HSE06 ΔSCF on r²SCAN+rVV10 geometries run on bare, unpassivated (101) surface of the anatase polymorph of TiO2, C atom (bonded to 2 H and 2 C; one of 2 alike) of intact adsorbed BuSH, surface concentration Γ = 0.86 nm⁻² (remark: its lab check passed, but had no case like this) finished: C 1s binding energy (referenced to the vacuum level of the adsorbate-free surface, calibrated to one measured line) = 290.28 eV